{"formula": "VS5", "sg": "C2/c, monoclinic", "xc": "r2SCAN+rVV10", "magnetization M [Bohr magnetons per atom]": 0.00}
{"formula": "Li5GaGe2O8", "sg": "P21, monoclinic", "xc": "r2SCAN", "magnetization M [Bohr magnetons per atom]": 0.00}
{"formula": "ordered Sb2Te1.5Se1.5", "sg": "Cm, monoclinic", "xc": "r2SCAN+rVV10", "magnetization M [Bohr magnetons per atom]": 0.00}
{"formula": "Zn15RhO16", "sg": "Cm, monoclinic", "xc": "r2SCANh", "remark": "the magnetic order is undecided", "magnetization M [Bohr magnetons per atom]": 0.09}